Simulation summary

Formula & Space group & Case & Theory & Remark & Result \\
\hline
Cs2CuAgO2 & #69 & - & DFT-LDA & doubtful & m_h* (harmonic average over directions) 3.008 mₑ \\
YSiTe3 & #162 & ultrathin sheet, 2 monolayers & r²SCAN+rVV10 & - & m_h* (harmonic average over directions) 0.261 mₑ \\
Ca4Mg4SiGe3 & I4mm & - & r2SCAN meta-GGA & doubtful & m_h* (harmonic average over directions) 0.211 mₑ \\
Zr2N2O & #139 & - & vdW-DF2 & doubtful & m_h* (harmonic average over directions) 0.651 mₑ \\
Li4ZnCdGe2S8 & #38 & - & BLYP+D3 & doubtful & m_h* (harmonic average over directions) 1.498 mₑ \\
Li2TlICl2 & I-42m & - & DFT-LDA & doubtful & m_h* (harmonic average over directions) 1.037 mₑ \\
InGaS2 & #186 & - & r²SCAN+D4 & - & m_h* (harmonic average over directions) 0.408 mₑ \\
Ba2Sr2Se3Te & #139 & - & TASK & - & m_h* (harmonic average over directions) 0.518 mₑ \\
Ga6P5Sb & Cm & - & DFT-LDA & - & m_h* (harmonic average over directions) 0.167 mₑ \\
YGaN2 & #156 & - & rVV10 & doubtful & m_h* (harmonic average over directions) 1.659 mₑ \\
Bi2InS4I & #12 & - & DFT (PBEsol) & doubtful & m_h* (harmonic average over directions) 0.706 mₑ \\
Li3VO4 & #13 & - & HSE06 hybrid DFT & - & m_h* (harmonic average over directions) 1.362 mₑ \\
Sr2Ca2Bi2S & #139 & - & r2SCAN meta-GGA & - & m_h* (harmonic average over directions) 0.281 mₑ \\
SnPtSe4 & C2/m & sheet, 1 layer & MS2 & - & m_h* (harmonic average over directions) 0.437 mₑ \\
Janus SnSSe & - & ultrathin sheet, 3 monolayers & DFT-LDA & - & m_h* (harmonic average over directions) 0.658 mₑ \\
InSbS4 & #10 & - & DFT-LDA & doubtful: the gap is so narrow that the bands may be inverted & m_h* (harmonic average over directions) 0.744 mₑ \\
GaAlS3 & #62 & - & DFT-LDA & - & m_h* (harmonic average over directions) 2.905 mₑ \\
BeZn3S2Se2 & #160 & - & r²SCAN+D3(BJ)-ATM & - & m_h* (harmonic average over directions) 0.409 mₑ \\
Bi3SbO2S4 & #8 & - & DFT (PBEsol) & - & m_h* (harmonic average over directions) 1.975 mₑ; Bi2OS2–Sb2OS2 mixing energy (C2/m endmembers as reference) 16.36 meV/atom \\
HfZrMo4O16 & #5 & - & HLE17 & - & m_h* (harmonic average over directions) 2.300 mₑ \\
Cs2InBiI6 & #148 & - & r2SCAN meta-GGA & - & m_h* (harmonic average over directions) 0.095 mₑ \\
Mg2ZrO4 & #12 & - & DFT (PBEsol) & - & m_h* (harmonic average over directions) 0.923 mₑ; isotropic shear modulus μ (Hill approximation) 59.10 GPa; aggregate Young's modulus Y (VRH) 154.8 GPa; ν_VRH 0.309; v_L (polycrystal) 7.548 km/s \\
Rb2HgGeSe4 & I-4 & - & r2SCAN meta-GGA & - & m_h* (harmonic average over directions) 0.776 mₑ \\
Cs2HfCl4Br2 & #12 & - & DFT (PBEsol) & doubtful & m_h* (harmonic average over directions) 2.615 mₑ \\
AlAsO4 & Cmmm & - & DFT-LDA & - & m_h* (harmonic average over directions) 1.242 mₑ \\
Pb3Se2Br2 & #2 & - & optPBE-vdW & - & m_h* (harmonic average over directions) 0.416 mₑ \\
Sc5AgSe8 & F-43m & - & r2SCAN meta-GGA & - & m_h* (harmonic average over directions) 0.680 mₑ \\
NaFeO6I & #149 & - & r²SCAN+rVV10 & - & m_h* (harmonic average over directions) 2.421 mₑ; largest local spin magnetic moment μ_spin 1.726 μB \\
RbKPtTe2 & #44 & - & r2SCAN meta-GGA & doubtful & m_h* (harmonic average over directions) 1.603 mₑ \\
HgIn2PbCl4 & #12 & - & DFT (PBEsol) & - & m_h* (harmonic average over directions) 0.491 mₑ \\
ZnCdHg2Te4 & #111 & - & r2SCAN meta-GGA & - & m_h* (harmonic average over directions) 0.087 mₑ; ZnHg3Te4–ZnCd3Te4 mixing energy (P-43m endmembers as reference) 1.602 meV/atom \\
MgBeSi2As2P2 & C2 & - & SCAN & - & m_h* (harmonic average over directions) 0.326 mₑ; MgBeSi2As4–MgBeSi2P4 mixing energy (I-4 endmembers as reference) 5.995 meV/atom \\